Simulation summary

Formula	Case	Theory	Decomposition energy for Ga(s) release [eV per Ga atom]	Mass fraction released as Ga in the first step [%]
CsCl-type NiGa	species: Ga	r2SCAN+rVV10	0.54	16.7